First-principles data

With binary-encounter-Bethe (BEB) theory on G0W0 levels//ωB97X-D3(BJ), we obtain for gaseous MoCl3(NMe2) (name: trichloro(dimethylamido)molybdenum) (remark: not checked against measurements) a peak value of the total electron ionisation cross-section Q<sub>ion</sub> of 24.0 Å² and an incident electron energy at maximum ionization cross section of 70 eV.

Calculations on AlN (wurtzite), Ga content 4.17% and La content 4.17% of cation sites (no applied stress, one quasirandom Al<sub>44</sub>Ga<sub>2</sub>La<sub>2</sub>N<sub>48</sub> supercell, single-domain homogeneous reversal by way of the h-BN-type structure) with DFT-PBEsol (remark: the same calculation in r2SCAN+rVV10 missed its lab check; real films switch at far lower fields) yield a theoretical intrinsic coercivity from the steepest slope of the polarization-reversal path, forward of 29.2 MV/cm and an intrinsic coercive field for backward switching, from the steepest slope of the energy path of 29.5 MV/cm.

With DFT-r2SCAN, we obtain for H at the Σ9 (221)[1-10] symmetric tilt grain boundary in bcc W (one solute atom per 0.90 nm²) (remark: not checked against measurements) an energy to move an interstitial solute from bulk W to the free surface, solute as found on cleavage (negative if bound) of -1.64 eV.

Calculations on an O atom (neighbours Ga at 1.94 Å (which has 5 O), Zn at 1.94 Å (4 O), In at 2.03 Å (5 O)) in a-InGaZnO (In:Ga:Zn = 3:2:1) (pristine, quenched model 3, 1 eV broadening, energies calibrated against the measured ZnO peak) with r2SCAN with half a core hole (remark: such values missed their lab check; a learned potential made the glass) yield an O K-edge absorption threshold (taken at a cross-section of 0.25 Mb) of 531.60 eV, an O K-edge absorption centroid position in the 528–548 eV window of 538.92 eV, a X-ray absorption peak energy E<sub>p</sub> (O K edge, 1st of 3 peaks) of 534.7 eV, an E<sub>peak</sub> (O K-edge XAS, 2nd of 3 peaks) of 536.6 eV and an O K-edge XANES peak position (peak 3 of 3) of 538.1 eV.

With harmonic transition-state theory on RPBE//rev-vdW-DF2, we obtain for the reaction Rh(C2H4)2(Cp)* → Rh(C2H4)2* + (Cp)* on Rh(211) precovered with 11.2 H per nm² (periodic surface cell of 1.78 square nanometres) (remark: an adsorbate's ring lies on the surface, and has nearly left its metal; an adsorbed state may be short-lived; no saddle, as the path falls straight to the products; may be too fast, as any rise to the separated fragments isn't counted; the reactant is unbound in this method, so this means little) a log10 of the forward rate constant in s⁻¹ at 200 °C of 10.8, a log10 of the forward rate constant in s⁻¹ at 300 °C of 11.3 and a log10 of the forward rate constant in s⁻¹ at 400 °C of 11.6.

Calculations on Ge diffusion along the coincident-site Cu(111)/TaN(0001) heterointerface (Ta-terminated, WC-type TaN) (4:3 coincidence cell, rotation angle 30°, TaN strained by -0.6% and -0.6%) with DFT-PBEsol (remark: the same calculation in r2SCAN missed its lab check; an idealized interface) yield a sum of migration energy along [-101] and any defect formation energy of 1.05 eV and a sum of migration energy along [1-21] and any defect formation energy of 1.05 eV.

Calculations on the gas-phase dissociation Cu(acac)(C2Me2) → Cu(acac) + MeC≡CMe (C2Me2: 2-butyne, acac: acetylacetonato) with ωB97M-V//ωB97X-D3(BJ) (remark: not checked against measurements) yield a bond dissociation energy at 0 K of 1.53 eV.

With rev-vdW-DF2, we obtain for the reaction MoH2Cp2* + H* → MoH2(Cp)* + CpH* on Mo(110) precovered with 4.6 H per nm² (periodic surface cell of 1.75 square nanometres) (remark: the barrier may be too low, as DFT didn't follow the whole path; DFT didn't follow the whole path) a change in forward activation energy on including zero-point energy of 0.10 eV.

With LAK on r2SCAN geometries, we obtain for an O atom (neighbours Ga at 1.92 Å (which has 4 O), In at 2.19 Å (6 O), In at 2.21 Å (5 O), In at 2.43 Å (6 O); 2.69 Å from the defect) at an O vacancy (charge +2; the missing O was bonded to 3 In and 1 Zn; nearest metals In at 2.2 Å, Zn at 2.4 Å, In at 2.4 Å, In at 2.5 Å and Zn at 2.8 Å) in a-InGaZnO (In:Ga:Zn = 2:1:3) (remark: such values missed their lab check; a learned potential made the glass) a C_Q(¹⁷O) of -3.48 MHz and an electric-field-gradient (EFG) asymmetry η of 0.67.

With DFT-HSE06, we obtain for the (B<sub>Si</sub>–Cl<sub>C</sub>) defect complex in 4H-silicon carbide [P6<sub>3</sub>mc, no. 186] (4H polytype, charge +1, spin 1/2, on the hexagonal site of C and the quasi-cubic site of Si, about C1 symmetry, nucleus: Si with 4 C at 1.89 to 1.90 Å and 1 Si at 2.64 Å, 2.64 Å from the atom with the most spin) (remark: the isotropic part lacks core polarization) a Si-29 contact hyperfine constant of -23.5 MHz and a ²⁹Si dipolar hyperfine coupling T (A∥ = a<sub>iso</sub> + 2T) of -1.28 MHz.

Calculations on the reaction AlH3(N(CH3)3)* → AlH3* + N(CH3)3* on Al/Sc-terminated Al3Sc(111) precovered with 6.9 Cl per nm² (1.16 nm² cell) with optB88-vdW//rev-vdW-DF2 (remark: the same calculation in rev-vdW-DF2 missed its lab check on clean surfaces' barriers; an adsorbed state may be short-lived; it may split as it lands; only an estimate, as no saddle converged) yield a forward activation barrier from the adsorbed reactant of 0.76 eV.

With ωB97M-V/SMD//B3LYP-D4 with 12 explicit outer waters, we obtain for the dissociation of [Au(C<sub>2</sub>HO<sub>4</sub>)(H<sub>2</sub>O)<sub>3</sub>]²⁺ into [Au(C<sub>2</sub>O<sub>4</sub>)(H<sub>2</sub>O)<sub>2</sub>]⁺, H<sub>2</sub>O and H⁺ in water (ligand, in any protonation state: oxalate) (remark: this method missed its lab check; the method's mean absolute error on like measurements is 1.6 log units; a species may have a lower form) an acid ionization constant (pK_a) at 25 °C of -5.6 and a Δ<sub>r</sub>G° at 25 °C of -32.2 kJ/mol.

Calculations on gaseous Si(CH2Ph)(OMe)3 (name: (benzyl)trimethoxysilane) with binary-encounter-Bethe (BEB) theory on G0W0 levels//ωB97X-D3(BJ) (remark: this method missed its lab check) yield a peak value of the total electron ionisation cross-section Q<sub>ion</sub> of 34.0 Å².

With DFT-HSE06, we obtain for an N-vacancy center plus extra H in the near-interface region of the Si<sub>3</sub>N<sub>4</sub>/Si(001) structure (distance from interface 1 into the amorphous Si<sub>3</sub>N<sub>4</sub>: 3.7 Å) (remark: one site in one model; not checked against measurements) an E<sub>b</sub>(H) at constant q = 0 (vs. free H atom, E<sub>b</sub> > 0 means bound) of 3.11 eV, an E<sub>b</sub>(H) at constant q = -1 (vs. free H atom, E<sub>b</sub> > 0 means bound) of 1.38 eV, a H detachment energy to a free atom (electron chemical potential at the Si valence band top, positive if bound) of 2.51 eV, a binding energy relative to an isolated H atom with the Fermi level at Si midgap (positive = bound) of 3.07 eV and an energy gained on binding a free hydrogen atom when the Fermi level lies at the conduction band minimum of silicon of 2.73 eV.

Calculations on a shorted capacitor of tetragonal (P4mm) BaTiO3 (001) on SrO-ended SrRuO3(001) and under TiN(001) (17 cation planes thick, ending in TiO2, cubic perovskite SrRuO3 and rock-salt TiN strained to fit the film, abrupt single-domain model, polarized away from the top interface, reached by spontaneous reversal from the opposite polarity) with LDA on r2SCAN+rVV10 geometries (remark: not checked against measurements; the top electrode is strained by up to 6.1%; sensitive to spin; carriers spilled into the film in r2SCAN+rVV10, so barriers and fields reflect a pinned band edge, not the interface) yield an out-of-plane electric field in the film (negative when opposite to the polarization) of 0.0 MV/cm.

Calculations on a C atom (in C16H41HfN4; bonded to 2 H, N and C; C-N 1.46 Å, C-C 1.53 Å; one of 7 alike) of reacted Hf(NEt2)4 (turned into C16H41HfN4 (with H from the slab, on O)) on amorphous Al<sub>2</sub>O<sub>3</sub> surface with OH at an areal density of 7.2 nm⁻² (at a coverage of 0.45/nm²) with r2SCAN ΔSCF on r2SCAN+rVV10 geometries (remark: its lab check passed, but had no case like this; one small patch, and a learned potential made the glass; the surface is metastable, as it has a lower form; other products may be lower) yield a C 1s BE (vs. E<sub>vac</sub> of the adsorbate-free surface, one-point calibration to experiment) of 290.35 eV.